formula	case	theory	thermochemical threshold energy at 0 K [eV]
dissociative electron ionisation of an isolated C5F12 molecule giving neutral CF3CF2CF2CF2CF2, F⁺ and 2 outgoing electrons	parent molecule: perfluoropentane	r2SCAN-D4//ωB97X-D3(BJ)	22.66